Calculated properties

Task: estimate the r²SCAN result for the vacancy-N pair (V_{O}–N_{O}) in rutile GeO2 [P4_2/mnm, tetragonal].
Answer: ΔE relative to the closest pair (lowest found, q = +1, d = 3.76 Å) 0.62 eV, ΔE relative to the closest pair (lowest found, q = +1, d = 3.82 Å) 0.50 eV, ΔE relative to the closest pair (lowest found, q = +1, d = 4.3 Å) 0.92 eV and ΔE relative to the closest pair (lowest found, q = +1, d = 4.41 Å) 0.87 eV

Q: What does r²SCAN give for the Nb-Ga pair (Nb_{Zr}–Ga_{Zr}) in monoclinic O2Zr [P2_1/c, monoclinic]?
A: The ΔE relative to the closest pair (lowest found, q = 0, d = 4.56 Å) is 0.22 eV.

Q: What does r²SCAN give for the B-As pair (B_{Ga}–As_{N}) in GaN?
A: The ΔE relative to the closest pair (lowest found, q = 0, d = 3.23 Å) is 1.46 eV, the ΔE relative to the closest pair (lowest found, q = 0, d = 3.73 Å) is 1.10 eV, the ΔE relative to the closest pair (lowest found, q = 0, d = 3.74 Å) is 0.99 eV and the ΔE relative to the closest pair (lowest found, q = 0, d = 4.54 Å) is 0.75 eV.

Q: What does r²SCAN give for the vacancy-Ti pair (V_{Hf}–Ti_{Hf}) in baddeleyite-type HfO2 (remark: Ti_Hf–v_Hf(-4) may not be converged; Ti_Hf–v_Hf can rearrange into a lower defect)?
A: The ΔE relative to the closest pair (lowest found, q = -4, d = 4.54 Å) is 0.53 eV.

Q: What does r²SCAN give for Si on Ga's site next to Zn on Ga's site in zinc-blende GaP [F-43m]?
A: The ΔE relative to the closest pair (lowest found, q = 0, d = 5.45 Å) is 0.12 eV.

Task: estimate the r²SCAN result for Al on Sn's site next to Nb on Sn's site in rutile SnO2 [P42/mnm].
Answer: ΔE relative to the closest pair (lowest found, q = 0, d = 4.76 Å) 0.21 eV

Task: estimate the r²SCAN result for the Ti-Ca pair (Ti_{Al}–Ca_{Al}) in alpha-Al2O3 [R-3c, rhombohedral].
Answer: ΔE relative to the closest pair (lowest found, q = 0, d = 3.85 Å) 0.34 eV

Q: What does r²SCAN give for the Sc-Ga pair (Sc_{Al}–Ga_{Al}) in AlN?
A: The ΔE relative to the closest pair (lowest found, q = 0, d = 4.37 Å) is -0.01 eV.

Task: estimate the r²SCAN result for the Zn-Se pair (Zn_{Si}–Se_{Si}) in Si.
Answer: ΔE relative to the closest pair (lowest found, q = 0, d = 3.85 Å) 1.12 eV, ΔE relative to the closest pair (lowest found, q = 0, d = 4.52 Å) 1.34 eV and ΔE relative to the closest pair (lowest found, q = 0, d = 5.45 Å) 1.50 eV

Task: estimate the r²SCAN result for the Hf-Ge pair (Hf_{Ga}–Ge_{Ga}) in β-Ga2O3 [C2/m, monoclinic].
Answer: ΔE relative to the closest pair (lowest found, q = +2, d = 4.47 Å) -0.07 eV

Q: What does r²SCAN give for the Li-In pair (Li_{Zn}–In_{Zn}) in OZn?
A: The ΔE relative to the closest pair (lowest found, q = 0, d = 4.56 Å) is 0.18 eV.

Q: What does r²SCAN give for the Na-Na pair (Na_{Zn}–Na_{Zn}) in zinc blende SZn?
A: The ΔE relative to the closest pair (lowest found, q = -2, d = 5.39 Å) is -0.22 eV.

Q: What does r²SCAN give for the Ti-Mg pair (Ti_{Si}–Mg_{Si}) in β-N4Si3?
A: The ΔE relative to the closest pair (lowest found, q = -2, d = 3.89 Å) is -0.14 eV.

Task: estimate the r²SCAN result for the Se-N pair (Se_{As}–N_{As}) in AsGa.
Answer: ΔE relative to the closest pair (lowest found, q = +1, d = 5.67 Å) -0.01 eV

Task: estimate the r²SCAN result for Nb on W's site next to a vacancy of S in 2H-WS2 [P63/mmc].
Answer: ΔE relative to the closest pair (lowest found, q = -1, d = 3.96 Å) 0.04 eV, ΔE relative to the closest pair (lowest found, q = -1, d = 4.6 Å) 0.08 eV and ΔE relative to the closest pair (lowest found, q = -1, d = 5.06 Å) 0.03 eV

Task: estimate the r²SCAN result for Al on Si's site next to a vacancy of O in Si2N2O [Cmc21].
Answer: ΔE relative to the closest pair (lowest found, q = +1, d = 3.34 Å) 0.53 eV, ΔE relative to the closest pair (lowest found, q = +1, d = 3.69 Å) 0.53 eV, ΔE relative to the closest pair (lowest found, q = +1, d = 3.76 Å) 0.60 eV and ΔE relative to the closest pair (lowest found, q = +1, d = 4.0 Å) 0.66 eV